DFT results

crystal  case  method  remark  lowest segregation energy, referenced to an interstitial site in bulk Cu (negative values favour segregation) [eV]
N at the coincidence interface of Cu(111) with N-terminated wurtzite AlN(000-1)  Γ = 1/0.72 atoms/nm², 13:9 interface supercell, twisted by 13.9°, AlN lattice strained -2.2% and -2.2%  r²SCAN  not checked against measurements; an idealized interface, with no sites tried inside the AlN; the cell's two interfaces act on each other across the thin layer  -0.55